Computed values

Y3CuSnS7 (P63), biaxially strained by +1% in the (0001) plane by HSE06 -> calculated E_gap 2.65 eV